Calculated properties

LiCrMo2O8 in P-1 was studied in r2SCAN+U, where its lowest optic-mode frequency ω_opt,min equals 76 cm^-1.
SrZnF4 in I41/a was studied in DFT (r2SCAN), where its phononic thermal conductivity κph parallel to the crystallographic a axis at 300 K from the BTE at the r2SCAN level equals 1.96 W/(m·K), its b-axis κl at T = 300 K obtained by solving the BTE with the r²SCAN functional equals 1.96 W/(m·K), its lattice thermal conductivity along the c axis at 300 K (BTE, r2SCAN) equals 1.72 W/(m·K), its phonon mean free path at which the normalized cumulative κL reaches 0.5 (BTE with r2SCAN, T = 300 K) equals 6.2 nm, its Tr(κL)/3 of the isotopically pure material at 300 K (BTE, r2SCAN functional) equals 1.88 W/(m·K) and its four-phonon scattering rate of heat-carrying phonons normalized to their total rate at 300 K (Boltzmann equation, r2SCAN functional) equals 17.7 %.
Within DFT-PBEsol, the (010) surface of marcasite-type NiSe2 in Pnnm (no spin) is found to have a surface energy of 0.33 J/m².
Within HSE06 with spin-orbit coupling, InSbTe3 in R3m is found to have a SOC-included electronic gap at the HSE06 level of 0.00 eV and a HSE06 topologically non-trivial gap of 0.00 eV.
Within AMSET without the carriers' screening of phonons (r2SCAN's bands fitted to HSE06's, with spin-orbit coupling), α-PbBiVO5 is found to have an electron mobility at 900 K (AMSET) of 0.0 cm²/Vs, a peak n-type thermoelectric power factor S²σ at 900 K from AMSET of 0.9 μW/(cm K²), an AMSET thermopower at n = 10¹⁹ cm⁻³ and T = 900 K of -598 μV K⁻¹, a zT_max (n-type, 900 K, assumed κ_lat) of 0.08, an electron drift mobility along the second-best axis at T = 900 K from AMSET of 0.0 cm²/Vs and an electron POP scattering rate at 900 K (undoped crystal) of 1564.2 per ps.
Within DFT (r2SCAN), La4Te3S in R-3m (wavelength: 633, thickness: 10) is found to have a mean absorption cross section per unit volume of a small sphere in water at wavelengths from 400 to 700 nm of 23.1 μm² per μm³, a mean absorption cross section per unit volume of a small sphere in water at wavelengths from 700 to 1350 nm of 18.9 μm² per μm³ and an avg. imaginary dielectric constant from band-to-band transitions (800–2500 nm) of 20.2.
Within DFT (r2SCAN), KSrNb2O6F in Immm is found to have an E_form of -3.12 eV/atom.
LaPtIn in P-62m was studied in r2SCAN, with independent particles, where its k_film(365 nm) equals 2.33 and its film refractive index at 365 nm equals 2.63.
In2SnSe in I-42d was studied in Boltzmann equation in the hybrid HSE06 (remark: without scattering by electrons), where its κL anisotropy (max/min) at 300 K from the HSE06 phonon BTE equals 1.08, its LTC in the most thermally resistive direction at 300 K from the phonon Boltzmann equation at the HSE06 level equals 3.64 W/(m·K) and its Tr(κph)/3 at 300 K at the HSE06 level equals 3.8 W/(m·K).
Within hybrid DFT (HSE06), ZrNb2O7 in Pa-3 is found to have a calculated bandgap energy of 5.20 eV.
Within hybrid DFT (HSE06), MnZrO3 in R3c is found to have an optical birefringence at a wavelength of 193 nm based on the HSE06 electronic structure of 0.011 and a real part of the complex refractive index at 193 nm from HSE06 bands of 2.43.
Sc6Te2S in P21/c was studied in phonons alone in PBEsol, at 300 K, where its electron MFP at 300 K equals 2.3 nm.